| compound | space group | functional | result |
|---|---|---|---|
| lanthanum magnesium gold silicide La3Mg2Au2Si4 | Immm | r2SCAN meta-GGA | electronic density of states at the Fermi level N(EF) 0.40 per eV per atom |
| rubidium gold fluoride Rb2AuF6 | C2/m | r2SCAN meta-GGA | m*_DOS (electrons) 7.4 m_0; effective density of states in the conduction band at room temperature 5.1e+20 cm^-3; E(next same-spin CB) − E(lowest CB) 0.06 eV; hole DOS mass mdh 20 m_0; effective density of states in the valence band at room temperature 2.3e+21 cm^-3; energy separation to the next valence band of the same spin 1.31 eV |
| Y5O4(TeO3)2Cl3 | C2/m | r2SCAN meta-GGA | atomic volume 16.8 A^3/atom |
| Ti2CSe | P6_3/mmc | r2SCAN meta-GGA | shear modulus 125 GPa; Young's modulus E 302 GPa; Poisson's ratio ν 0.21; crystallographic density Dx 5.78 g/cc; K 172 GPa; universal anisotropic index 0.05 |
| NiV2O6·4H2O | C2/c | r²SCAN+U shifted to the HSE06 gap | n∞ 1.86; ion-clamped dielectric constant 3.45; 589 nm refractive index 1.91; birefringence Δn at long wavelengths 0.098; birefringence Δn at 589 nm 0.106; Abbe's number 21 |
| NbMoIr2 intermetallic | P4/mmm | r2SCAN meta-GGA | average atomic basin volume of niobium from Bader analysis 12.0 Å3; average atomic basin volume of molybdenum from Bader analysis 13.4 Å3; average atomic basin volume of iridium from Bader analysis 17.9 Å3 |
| Y2V3O9 | P21 | r²SCAN+U | shear modulus 87.5 GPa; Young's modulus E 222 GPa; Poisson's ratio ν 0.27; crystallographic density Dx 4.94 g/cc; K 161 GPa; universal anisotropic index 0.14 |
| lithium thallium chloride LiTlCl4 | P-42c | r²SCAN+rVV10 shifted to the HSE06 gap | n∞ 1.83; ion-clamped dielectric constant 3.35; 589 nm refractive index 1.89; birefringence Δn at long wavelengths 0.006; birefringence Δn at 589 nm 0.005; Abbe's number 17 |
| InGa2Ge | R-3m | r2SCAN meta-GGA | unscreened free-electron (Drude) plasma energy 8.79 eV; minimum unscreened ħω_p over polarizations 8.44 eV; lowest plasmon energy ħω_pl 13.40 eV; plasmonic quality factor −ε1/ε2 at 633 nm 0.94; αs (opaque sample) 17 %; VLT (10 nm film) 10 % |
| Co3F8·2H2O | P-1 | r²SCAN+U | mh* (5° from a) 15 m_0; hole mass mh at 20 degrees from [011] 37 m_0 |
| magnesium rhodium zinc boride Mg3Rh3Zn2B | P-62m | r2SCAN meta-GGA | perceptual lightness L* 75; redness (a*) 5; yellowness (b*) -2; colour coordinate C* (CIELAB) 5 |
| K3TeI7 | Cm | r²SCAN+rVV10 | centroid of the occupied I 5p PDOS (E_VBM = 0) -1.28 eV |
| La2SnBi6 intermetallic | C2/m | r²SCAN+rVV10 | ħω_p 3.13 eV; vF,rms 5.03 ×10⁵ m/s; ρ·λ 27.3 ×10⁻¹⁶ Ω m²; smallest principal plasma frequency 2.88 eV; ωp,max 3.29 eV; ρ × λ (best axis) 24.9 ×10⁻¹⁶ Ω m² |
| Cu3GeSe2S2 | Fmm2 | r2SCAN meta-GGA | worst-axis resistivity scaling figure of merit ρ0 × λ 25.0 ×10⁻¹⁶ Ω m² |
| rubidium sodium cerium chloride RbNa2CeCl6 | R3 | r²SCAN+U | average atomic basin volume of rubidium from Bader analysis 28.8 Å3; average atomic basin volume of sodium from Bader analysis 9.5 Å3; average atomic basin volume of cerium from Bader analysis 20.8 Å3; average atomic basin volume of chlorine from Bader analysis 37.3 Å3 |
| Sc2TiNiCu2Al3 | Amm2 | r2SCAN meta-GGA | orbital-resolved DOS at EF for Sc 3d (eV⁻¹ per Sc atom) 0.61; orbital-resolved DOS at EF for Ti 3d (eV⁻¹ per Ti atom) 1.43; orbital-resolved DOS at EF for Ni 3d (eV⁻¹ per Ni atom) 0.28; orbital-resolved DOS at EF for Cu 3d (eV⁻¹ per Cu atom) 0.12; orbital-resolved DOS at EF for Al 3p (eV⁻¹ per Al atom) 0.24 |
| BaLa5Ag6 intermetallic | Cmmm | r2SCAN meta-GGA | average Bader charge of Ba 1.08 e; average Bader charge of La 1.33 e; average Bader charge of Ag -1.29 e |
| RhPd2 intermetallic | I4/mmm | r2SCAN meta-GGA | atomic volume 14.7 A^3/atom |
| Rh3Zn2Ga intermetallic | Cmmm | r2SCAN meta-GGA | orbital-resolved DOS at EF for Rh 4d (eV⁻¹ per Rh atom) 0.48; orbital-resolved DOS at EF for Zn 3d (eV⁻¹ per Zn atom) 0.016; orbital-resolved DOS at EF for Ga 4s (eV⁻¹ per Ga atom) 0.028; orbital-resolved DOS at EF for Ga 4p (eV⁻¹ per Ga atom) 0.15 |
| potassium lead manganese bromide KPbMnBr6 | P-31c | r²SCAN+U+rVV10 | average electron effective mass 1.50 m_0 |
| Sr2Pd3Sn4 | Fmmm | r2SCAN meta-GGA | small-sphere absorption in water over the 400–700 nm range 20 μm²/μm³; small-sphere absorption in water over the 700–1350 nm range 5.7 μm²/μm³ |
| AgAl5 intermetallic | P-3m1 | r2SCAN meta-GGA | atomic volume 16.1 A^3/atom |
| Ni3TeO6 | R-3 | r²SCAN+U | m*_DOS (electrons) 0.37 m_0; effective density of states in the conduction band at room temperature 5.6e+18 cm^-3; E(next same-spin CB) − E(lowest CB) 0.87 eV; hole effective mass 9.0 m_0; hole DOS mass mdh 14 m_0; effective density of states in the valence band at room temperature 1.3e+21 cm^-3 |
| Ta5Co intermetallic | Cmmm | r2SCAN meta-GGA | average Bader charge of Ta 0.17 e; average Bader charge of Co -0.84 e |
| CsU(PO4)2 | C2/m | r²SCAN+U | shear modulus 15.2 GPa; Young's modulus E 37.5 GPa; Poisson's ratio ν 0.23; crystallographic density Dx 4.18 g/cc; K 18.5 GPa; universal anisotropic index 1.7 |
| strontium technetium nitride Sr3TcN3 | R-3 | r2SCAN meta-GGA | electric field gradient Vzz at Sr 4.98 ×10²¹ V/m²; EFG asymmetry parameter η at the Sr site 0.96; absolute value of the nuclear quadrupole coupling constant of strontium 36.7 MHz; Sr NQR frequency ν_NQR (highest line) 5.64 MHz; electric field gradient Vzz at Tc 2.99 ×10²¹ V/m²; EFG asymmetry parameter η at the Tc site 0.00 |
| C13H16N2O3Pd | P-1 | r²SCAN+rVV10 | atomic volume 9.0 A^3/atom |
| Hg2GeI6 | C2/m | r²SCAN+rVV10 | computed lowest direct energy gap with spin–orbit effects 1.78 eV |
| La2CoPt intermetallic | Amm2 | r2SCAN meta-GGA | shear modulus 19.2 GPa; Young's modulus E 52.3 GPa; Poisson's ratio ν 0.36; crystallographic density Dx 9.13 g/cc; K 62.4 GPa; universal anisotropic index 0.81 |
| TiIr3Al2 intermetallic | P4/mmm | r2SCAN meta-GGA | nearest-neighbour Ir–Al distance 2.59 Å; nearest-neighbour Ti–Ir distance 2.72 Å |
| Cs2In6Ge3Te14 | P-3m1 | r²SCAN+rVV10 | computed lowest direct energy gap with spin–orbit effects 0.92 eV |
| RuRh8 intermetallic | I4/mmm | r2SCAN meta-GGA | electric field gradient Vzz at Ru -0.27 ×10²¹ V/m²; EFG asymmetry parameter η at the Ru site 0.00; absolute value of the nuclear quadrupole coupling constant of ruthenium 3.01 MHz; Ru NQR frequency ν_NQR (highest line) 0.902 MHz |